Computed values

formula  system  method  remark  ¹⁷O C_Q [MHz]
non-crystalline InGaZnO4 formed by cooling at 3 kelvin per picosecond  O atom (bonded to 1 In, 1 Ga and 1 Zn; 3.76 Å from the defect) at interstitial H (charge -1; as a hydroxyl; nearest metals Zn at 2.3 Å, Zn at 2.5 Å, In at 2.6 Å, In at 2.6 Å and Ga at 3.0 Å)  HSE06 on r2SCAN geometries  such values missed their lab check; a learned potential made the glass; it may ionize in a larger cell; metals trap two of the electrons, and in HSE06 such forms are almost never as stable as charge +1  4.74